Simulation summary

Ru3Cu (11-20) (P-6m2), 4.1 Å film by PBE → average nearest-neighbor distance 2.478 Å, film thickness (nucleus to nucleus) 2.495 Å, minimum atomic pair distance r_min 2.426 Å
LiYGa4 (11-20) (P-6m2), 4.4 Å film by PBE → average nearest-neighbor distance 2.730 Å, film thickness (nucleus to nucleus) 2.440 Å, minimum atomic pair distance r_min 2.638 Å
L12 La3In (111) (Pm-3m), 14.7 Å film by PBE → average nearest-neighbor distance 3.464 Å, film thickness (nucleus to nucleus) 11.70 Å, minimum atomic pair distance r_min 3.398 Å
fluorite-type CoSi2 (111), 15.5 Å film by PBE → average nearest-neighbor distance 2.313 Å, film thickness (nucleus to nucleus) 13.75 Å, minimum atomic pair distance r_min 2.292 Å
ScInN2 (P4/mmm), (110) surface, 9.0 Å film by LDA → average nearest-neighbor distance 2.197 Å, film thickness (nucleus to nucleus) 6.880 Å, minimum atomic pair distance r_min 2.129 Å
LiAg, film, in (001) orientation,, about 9 Å thick, with Pd for the outermost Ag by PBE → average nearest-neighbor distance 2.716 Å, z_max − z_min of the atomic positions 7.728 Å, substituent–host nearest-neighbor distance in the film 2.659 Å
wurtzite CdS (10-10), 10.7 Å film by PBEsol → average nearest-neighbor distance 2.467 Å, film thickness (nucleus to nucleus) 8.761 Å, minimum atomic pair distance r_min 2.401 Å
FeNi4 (001) (Immm), 6.1 Å film by LDA → average nearest-neighbor distance 2.350 Å, film thickness (nucleus to nucleus) 4.677 Å, minimum atomic pair distance r_min 2.339 Å
chalcopyrite CuInSe2 (I-42d), (110) surface, 6.1 Å film by PBEsol → average nearest-neighbor distance 2.402 Å, film thickness (nucleus to nucleus) 4.496 Å, minimum atomic pair distance r_min 2.325 Å
K3SbS4 (001) (I-43m), 11.5 Å film by PBEsol → average nearest-neighbor distance 2.645 Å, film thickness (nucleus to nucleus) 10.19 Å, minimum atomic pair distance r_min 2.343 Å
VRuSi (110) (F-43m), 4.0 Å film by PBEsol → average nearest-neighbor distance 2.321 Å, film thickness (nucleus to nucleus) 2.155 Å, minimum atomic pair distance r_min 2.280 Å
VWSi4 (110) (C2/m), 11.7 Å film by r2SCAN → average nearest-neighbor distance 2.520 Å, film thickness (nucleus to nucleus) 10.56 Å, minimum atomic pair distance r_min 2.456 Å